Simulation summary

At the r²SCAN with semicore states level, an O atom (bonded to 4 In at 2.14 to 2.41 Å) in amorphous In-Ga-Zn oxide (In:Ga:Zn = 3:1:1) (defect-free, quenched sample 6) (remark: such values missed their lab check; a learned potential made the glass) shows a ¹⁷O C_Q of 3.43 MHz.